According to DFT (PBEsol), Li9BiSb2 [Immm] ((001) biaxial strain, ε = -1.5%) has a lowest optical phonon at the zone centre (negative if imaginary) of 47.44 cm⁻¹.
According to SevenNet-l3i5 (machine-learned potential), Sc7BiO4Se8 [I4mm] has a lowest optical phonon at the zone centre (negative if imaginary) of -35.31 cm⁻¹.
At the PET-OMat-S (machine-learned potential) level, MnCo2Ni [P4/mmm] (remark: not the ground state) shows a lowest optical phonon at the zone centre (negative if imaginary) of 161.7 cm⁻¹.
According to DFT (PBEsol), MoAu8 [I4/mmm] has a lowest optical phonon at the zone centre (negative if imaginary) of 51.32 cm⁻¹.